crystal, symmetry, case, functional, remark, result
Ga2InN3Zr6, "C2/m, No. 12", -, LDA, -, N(E) within ~0.4 eV of E_F 0.396 states/eV per atom
AgCu2AsTe4, Pmn21, -, GGA-PBEsol, -, N(E) within ~0.4 eV of E_F 0.415 states/eV per atom
GaHf2In3Pd6, "Cmmm, No. 65", -, GGA-PBEsol, -, N(E) within ~0.4 eV of E_F 0.374 states/eV per atom
Al4C2MnV3Y2, "Fmmm, No. 69", -, vdW-DF-cx, not the ground state, N(E) within ~0.4 eV of E_F 0.649 states/eV per atom; spin polarisation of the electronic states near the Fermi level -1.22 %; largest on-site spin moment 1.802 μB
GeSn7, "I-42m, No. 121", -, HISS, -, N(E) within ~0.4 eV of E_F 0.389 states/eV per atom; highest Γ-point phonon frequency of the simulation cell 150.3 cm^-1; enthalpy of mixing ΔH_mix with respect to pure I41/amd tin and I41/amd germanium 14.64 meV atom⁻¹
IrPt5, "P2/m, No. 10", -, LDA, -, N(E) within ~0.4 eV of E_F 1.405 states/eV per atom
Co2In3Mn, "P4/mmm, No. 123", -, GGA-PBEsol, -, N(E) within ~0.4 eV of E_F 0.766 states/eV per atom; spin polarisation of the electronic states near the Fermi level -7.70 %; highest Γ-point phonon frequency of the simulation cell 226.1 cm^-1; largest on-site spin moment 3.077 μB
AlAs7Au3In3, "R3m, No. 160", lattice parameters set to In3Ga3AlAs7 values, BEEF-vdW, -, N(E) within ~0.4 eV of E_F 0.457 states/eV per atom